Ta2CN (Cmc21), neutral C-on-N antisite, 32-atom cell by r²SCAN => mean outward shift of the defect site's first shell of neighbours -0.005 Å, largest shift of a host atom 0.014 Å
KAgF₆ (R3̄m, #166) by HSEsol => computed smallest direct gap 3.609 eV